orthorhombic NbRhP (#62) was studied in HSE06, where its ΔEf equals -1.13 eV atom⁻¹. Within LDA, a 2D sheet of Sn₂GeS₂Se₄ is found to have an electron affinity (EA) of 5.69 eV. Within r2SCAN+D3(BJ), the hexagonal scandium polonide (112̄0) surface (#194) (6.0-Å-thick slab) is found to have a surface energy of 0.57 J/m^2. Within PBEsol, the (10-10) surface of Sc4Au3Ge (R-3m) (6.8 Å film) is found to have a density of states within about 0.2 eV of the Fermi energy of 0.796 states/eV per atom. Within vdW-DF2, the triclinic Ag₃Br₂Cl₂ (110) surface (#2) (9.2-Å-thick slab) is found to have a workfunction of 6.54 eV. Within PBEsol, the tetragonal IrRh₂Zn (100) surface (#119) (3.8-Å-thick slab) is found to have a workfunction of 5.01 eV. Within PBEsol, the monoclinic CaBi₂O₄ (001) surface (#12) (6.1-Å-thick slab) is found to have an E_vac − E_VBM of 5.52 eV. rhombohedral InSb₂Te₄ (#166) was studied in r2SCAN+D3(BJ), where its lattice parameter a equals 4.303 Å, its c-axis length equals 41.17 Å, its density ρ equals 6.557 g/cm3, its ⟨dNN⟩ equals 3.037 Å and its mean interlayer spacing ⟨d⟩ equals 13.72 Å. Within HSE06, the orthorhombic Cu₂ZnAl₂ (100) surface (#59) (8.1-Å-thick slab) (remark: doubtful: it includes the strain energy of another functional's geometry) is found to have a surface energy of 1.30 J/m^2. orthorhombic Ti₆Ag₅Au₃ (#38) was studied in MACE-MPA-0 (machine-learned potential), where its ΔEf equals -0.16 eV atom⁻¹. orthorhombic ZrAuGaSn (#47) was studied in HSE06, where its density of states within about 0.4 eV of the Fermi energy equals 0.364 states/eV per atom. Within HSE06, the triclinic LaAu₃As₂ (010) surface (#2) (14.1-Å-thick slab) (remark: doubtful) is found to have a workfunction of 4.36 eV.